Q: What does a learned potential (on structures that it relaxed and DFT didn't) give for Be₁₃Si₂P₆ (No. 217) (ion: Be, by: vacancy, directions: 1)?
A: The MLIP migration energy for vacancy-mediated Be diffusion along the most favorable pathway is 0.72 eV.